Compound, Space group, System, Theory, Result
Rb3S3Si, C2/m, -, HSE06, calculated electronic band gap 3.57 eV
Ca3OZn, Pm-3m, -, "Meep, on r²SCAN+rVV10", WGP extinction ratio at 193 nm 7.9 dB; pass-axis transmittance of the wire grid at 193 nm 21 %
Mn2NdO7Sr2, I4/mmm, -, r²SCAN, E_form -2.87 eV/atom
AlHfNi, P-62m, -, r²SCAN, incompressibility 158 GPa
Rh5Y, P6/mmm, (11-21) surface plane, r²SCAN, vacuum work function 4.51 eV
Bi10Se3, R-3m, -, r²SCAN+rVV10, E_form -0.16 eV/atom
WC-type BRu, -, -, r²SCAN, G 193 GPa; elastic modulus (E) 483 GPa
Te3Zr2, P-31c, -, r²SCAN, hyperbolic bandwidth 0.09 eV; chroma 4; L* 65; CIE a* 4; b* component in CIE L*a*b* color space 1; minimum ħω_p over polarizations 0.75 eV